Calculated properties

r2SCAN+U predicts that tetragonal Cr2WO4Cl4 in I4_1/amd has a largest altermagnetic band splitting of 0.27 eV, a mean altermagnetic spin-splitting energy ⟨ΔE⟩ of 0.045 eV and an energy of the lowest non-altermagnetic order relative to the lowest altermagnetic order of 2.7 meV per magnetic atom.
r2SCAN+U gives monoclinic Mg3Ti3O8 in C2/c a largest altermagnetic band splitting of 0.11 eV, a mean altermagnetic spin-splitting energy ⟨ΔE⟩ of 0.029 eV and an energy of the lowest non-altermagnetic order relative to the lowest altermagnetic order of -0.2 meV per magnetic atom.